First-principles data

compound, system, method, result
second intermediate in the aqueous cleavage of the Ge-O bond of Ge(GeH3)(OH)2-OGeH3 (a cluster model of germanium's native oxide) by HF with H3O⁺, "3 further explicit waters, etchant at 1 mol/L, its parts already together, associative path; at this point: adduct", ωB97M-V/SMD//B3LYP-D4, Ge-O Wiberg bond order (bond to the leaving group) 0.58; IAO charge on the central Ge atom 1.35 e; IAO charge on the leaving O -0.76 e; Wiberg bond index of the newly formed Ge–F bond 0.49
fourth intermediate in the aqueous cleavage of the Ge-O bond of Ge(OH)F2-OGe(OH)3 (a cluster model of GeO2) by H3PO4, "3 further explicit waters, etchant at 1 mol/L, associative path; at this point: adduct", ωB97M-V/SMD//B3LYP-D4, Ge-O Wiberg bond order (bond to the leaving group) 0.35